DFT results

When a neutral lead-on-magnesium antisite defect (Pb_Mg) (site 3 of 3) in Mg₃Pb₄S₃Se₄ (space group R3m) (relative to the pure elements, supercell of 42 atoms) is calculated with DFT (PBEsol) (remark: doubtful: it relaxed to a cell whose proportions differ from the given one's by over 8%), the defect formation energy is 1.63 eV.
When a neutral Ga interstitial in Ca2AgGa6Sn (space group P-4m2) (30-atom cell, from the pure elements) is calculated with HSE06 hybrid DFT (remark: doubtful: it includes the strain energy of another functional's geometry), the defect formation energy is 2.78 eV.
When a neutral palladium-site vacancy (V_Pd) (next to 5 Pd, 8 Zn and 1 Zr) in ZrPd₄Zn₅ (space group P4/mmm) (relative to the pure elements, supercell of 40 atoms) is calculated with optB86b-vdW (remark: doubtful: it includes the strain energy of another functional's geometry), the defect formation energy is 1.47 eV.
We ran DFT (PBEsol) on a neutral palladium-site vacancy (V_Pd) in BaCa₃Pd (space group I4mm) (relative to the pure elements, supercell of 25 atoms) and found that its defect formation energy is 1.46 eV.
We ran DFT-LDA on a neutral native germanium interstitial (Geᵢ) in YAlGe₂O₇ (space group C2) (relative to the pure elements, supercell of 33 atoms) (remark: doubtful: it includes the strain energy of another functional's geometry) and found that its defect formation energy is 3.27 eV.
When a neutral nickel-site vacancy (V_Ni) in LiZrNiIn (space group F-43m) (relative to the pure elements, supercell of 32 atoms) is calculated with r2SCAN meta-GGA, the defect formation energy is 2.58 eV.
We ran MS-PBEl on the neutral hydrogen interstitial (Hᵢ) in ordered Al₀.₅Ga₀.₅ (space group R-3m) (in-plane biaxial strain of -1.5%, (0001) orientation (pseudocubic {111}), 32-atom simulation cell, Al-rich growth conditions) (remark: doubtful: it includes the strain energy of another functional's geometry) and found that its defect formation energy is 1.00 eV.
When a neutral Ta-on-Ir antisite in TaIrCu4 (space group F-43m) (24-atom cell, from the pure elements) is calculated with PET-OMat-S (machine-learned potential), the defect formation energy is 1.48 eV.
We ran DFT (PBEsol) on a neutral native zinc interstitial (Znᵢ) in ZnO (space group Pbca) (zinc-rich, 32 atoms/cell) and found that its defect formation energy is 2.69 eV.
When a neutral B vacancy in MgNi3B (space group Pm-3m) (35-atom cell, from the pure elements) is calculated with SevenNet-l3i5 (machine-learned potential), the defect formation energy is 0.29 eV.
When a neutral Pd-on-Bi antisite in Mg2PdBi (space group P4/mmm) (32-atom cell, from the pure elements) is calculated with HSE06 hybrid DFT (remark: doubtful: it includes the strain energy of another functional's geometry), the defect formation energy is -1.39 eV.
When a neutral selenium-on-palladium antisite defect (Se_Pd) in Pd₂Se₃ (space group R-3c) (selenium-rich, 30 atoms/cell) is calculated with DFT (PBEsol), the defect formation energy is 0.85 eV.